Calculated properties

gas-phase dissociative ionization e⁻ + Mo(NMe2)2 → Mo(NMe2) + NMe2⁺ (rearranged) + 2 e⁻ by B2GP-PLYP-D3(BJ)//ωB97X-D3(BJ) (remark: not checked against measurements) => 0 K thermochemical threshold energy 9.05 eV
amorphous In-Ga oxide (In:Ga = 1:5), Ga atom (bonded to 4 O; 3.70 Å from the defect) at an O vacancy (charge +2; the missing O was bonded to 1 In and 2 Ga; nearest metals Ga at 2.1 Å, In at 2.3 Å, Ga at 3.1 Å, Ga at 3.5 Å and In at 3.6 Å) by r2SCAN meta-GGA (remark: not checked against measurements; a learned potential made the glass; without the cell's charged background, about 0.2 eV higher per unit of positive charge; with the core hole its sign may differ) => Ga 1s binding energy shift without final-state effects, relative to the Ga average in the defect-free film -0.15 eV, defect-induced initial-state shift in the Ga 1s binding energy of the same atom 0.10 eV
amorphous In-Ga-Zn-O (In:Ga:Zn = 2:3:1), Ga atom (bonded to 4 O; 3.65 Å from the defect) at interstitial H (charge -1; as H on metal; nearest metals Zn at 1.6 Å, Ga at 1.7 Å, Ga at 3.2 Å, Ga at 3.5 Å and Zn at 3.6 Å) by LAK on r2SCAN geometries (remark: such values missed their lab check; a learned potential made the glass; usually not the lowest form at this charge) => quadrupole interaction constant C_Q of the ⁷¹Ga nucleus 23.3 MHz
amorphous In-Ga-Zn-O (In:Ga:Zn = 1:2:1), O atom (of a hydroxyl; neighbours Ga at 1.89 Å (which has 5 O), Zn at 2.00 Å (4 O); H at 0.976 Å; 0.98 Å from the defect) at interstitial H (charge +1; as a hydroxyl; nearest metals Ga at 2.4 Å, Zn at 2.6 Å, Ga at 2.7 Å, Ga at 3.3 Å and In at 3.4 Å) by r2SCAN meta-GGA (remark: not checked against measurements; a learned potential made the glass; without the cell's charged background, about 0.2 eV higher per unit of positive charge; with the core hole its sign may differ) => O 1s binding energy shift without final-state effects, relative to the O average in the defect-free film 1.18 eV, defect-induced initial-state shift in the O 1s binding energy of the same atom 1.39 eV
GaP (F-43m, #216), Ga knock-on, 35.7 eV transferred to an atom coordinated to 4 P, single event, 144 atoms per cell, 0 K, initial momentum along [1 1 0.17], 28° off the direction to a bonded atom, Ga lying 3.8 Å downrange at a lateral offset of 0.5 Å by RPBE on r2SCAN geometries (remark: not checked against measurements; the atoms were still rearranging at a trajectory's end) => stored defect energy after relaxation 7.11 eV
substitutional Ru at the Σ5(210)[001] symmetric tilt grain boundary in fcc Cu, 0.14 nm² of GB area per Ru atom, stretched perpendicular to the GB plane at 0 K, in-plane lattice parameters fixed, bicrystal of 30 sites, 3.6 Å minimum width, GBs 12 Å apart, strain measured from the undoped bicrystal length, tension taken as positive by r2SCAN meta-GGA => axial stress at an applied strain of 18% 19.9 GPa, axial stress at an applied strain of 21% 21.1 GPa, axial stress at an applied strain of 24% 21.9 GPa, axial stress at an applied strain of 27% 22.2 GPa, axial stress at an applied strain of 28.5% 22.3 GPa, axial stress at an applied strain of 29.25% 22.2 GPa
Ti<sub>2</sub>N (P4<sub>2</sub>/mnm, #136), interstitial He diffusion, at the highest-energy transition state for diffusion along [001], He coordinated by 4 Ti and 1 N by r2SCAN meta-GGA (remark: rough, from a coarse k-mesh) => relaxation volume 3.1 Å³
gas-phase dissociative ionization e⁻ + ZrH(iPr)3 → Zr(iPr)3 + H⁺ + 2 e⁻ by ωB97M-V//ωB97X-D3(BJ) (remark: not checked against measurements) => 0 K thermochemical threshold energy 16.76 eV
rearranged form of bare C54-TiSi<sub>2</sub>(001), after adsorbing 0.6 S per nm², 1.57 nm² surface cell by r2SCAN+rVV10 (remark: a rebuilt layer, which a real surface needn't reach) => Q<sub>Bader</sub> (mean, before modification) of surface Si that ends up bonded to 1 added S -0.56 e, average Bader charge on surface Si atoms with 1 added S, after surface modification 0.01 e, mean length of the intact back bonds to Si, Ti before the modification (surface Si bonded to 1 S of the added atoms) 2.621 Å, mean length of the intact back bonds to Si, Ti after the modification (surface Si bonded to 1 S of the added atoms) 2.654 Å
α-Al<sub>2</sub>O<sub>3</sub> (R-3c, #167), (Ca<sub>Al</sub>–Cu<sub>i</sub>) defect complex, charge +1, spin 1/2, about C1 symmetry, nucleus: Al with 6 O at 1.81 to 2.01 Å and 1 Cu at 2.23 Å, 2.23 Å from the atom with the most spin by HSE06 hybrid DFT => ²⁷Al quadrupolar coupling constant -2.02 MHz, η<sub>EFG</sub> 0.39, site spin magnetisation (Voronoi-cell integration) -0.004 electrons, local s-channel spin population (PAW-sphere projection) -0.001 electrons, local p-channel spin population (PAW-sphere projection) -0.001 electrons, N<sub>d</sub>↑ − N<sub>d</sub>↓ in the atom's PAW sphere -0.001 electrons
O vacancy with added H and Cl near the interface of SiO2 on Si0.75Ge0.25(001) strained to Si, distance from interface 1 into the Si<sub>0.75</sub>Ge<sub>0.25</sub>: 0.3 Å by r2SCAN meta-GGA (remark: one site in one model; shallow levels aren't counted) => charge state stable throughout the band gap of Si<sub>0.75</sub>Ge<sub>0.25</sub> 0.00 e
outward diffusion of C at the Si-terminated ZrSi2(021) surface, axes c < a < b, 1.6 C atoms/nm², from its most stable site 2.58 to 5.16 Å deep to that up to 2.58 Å deep by r2SCAN+rVV10 + harmonic transition-state theory on rescaled rev-vdW-DF2 geometries and vibrations (remark: not checked against measurements) => base-10 logarithm of the rate constant in s⁻¹ at 200 °C 3.8, base-10 logarithm of the rate constant in s⁻¹ at 300 °C 5.4, base-10 logarithm of the rate constant in s⁻¹ at 400 °C 6.6
S adatom on freestanding monolayer 1T-PtSe<sub>2</sub> by rev-vdW-DF2 (remark: such values missed their lab check) => acceptor ionization energy (-/0) 2.01 eV, charge-state transition level (-/0) under the CBM -0.71 eV, defect level ε(0/-1) with respect to the vacuum level -3.85 eV
a-In-Zn-O (cation ratio In:Zn = 1:1), O atom (bonded to 2 In and 2 Zn; to 1 In and 3 Zn without the defect; 1.80 Å from the defect) at an O vacancy (charge +2; the missing O was bonded to 2 In and 2 Zn; nearest metals In at 2.2 Å, Zn at 2.3 Å, Zn at 2.5 Å, In at 2.7 Å and Zn at 2.9 Å) by r2SCAN meta-GGA (remark: such values missed their lab check; a learned potential made the glass; includes a lasting rearrangement of the glass; the sign means little, as η is near 1) => C_Q(¹⁷O) 1.77 MHz, quadrupolar asymmetry 0.91
T-phase (P42/nmc) Hf<sub>0.5</sub>Zr<sub>0.5</sub>O<sub>2</sub> (001) film with 6 layers of metal ions and vacuum on both sides, 4 H<sub>2</sub>O adsorbed on each side of the slab per 26 Å² cell, Hf and Zr on alternating planes, indexed to a 3.6 × 3.6 × 5.2 Å bulk cell by HSE06 on r2SCAN+rVV10 geometries (remark: not checked against measurements; it may have no barrier to the lower form; only metastable) => energy with respect to the bulk monoclinic (P21/c) phase and isolated H<sub>2</sub>O at 0 K -2.1 meV per cation
aqueous-phase reaction H<sub>2</sub>O<sub>2</sub> + Si(OH)<sub>3</sub>(OBF(OH)) → BF(OH)(OOH) + Si(OH)<sub>4</sub>, 1 M undissociated species in pure water, implicit solvent only by ωB97M-V/C-PCM//B3LYP-D4 (remark: checked against only a few measurements) => ΔG at 25 °C 12.0 kJ mol⁻¹